PBEsol run on SnGe3C2 [P3m1], +1.6% biaxial strain in the (0001) plane finished: lowest optical phonon at the zone centre (negative if imaginary) = 66.74 cm⁻¹
r2SCAN run on GeSi5C5Sn [P3m1], +1.6% biaxial strain in the (0001) plane, other dimensions held finished: calculated band gap = 0.00 eV